DFT results

Pd9Cu2Zn in P4/mmm, Al substituting for Zn, 1 in 4
functional: DFT (PBEsol)
density of states within about 0.4 eV of the Fermi level: 0.900 states/eV per atom

PdAuCu4Al6 in I4/mmm
functional: vdW-DF3-opt2
remark: doubtful
density of states within about 0.4 eV of the Fermi level: 0.239 states/eV per atom

PtPd2Ge4 in R-3m, No. 166, substitutional gold on the platinum site (Au_Pt), 1/4 substitution
functional: hybrid DFT (HSE06)
density of states within about 0.4 eV of the Fermi level: 0.291 states/eV per atom

FeCoSn4 in I422
functional: DFT (r2SCAN)
density of states within about 0.4 eV of the Fermi level: 0.518 states/eV per atom
spin polarisation near the Fermi level: -23.89 %
largest spin moment on one atom: 2.484 μB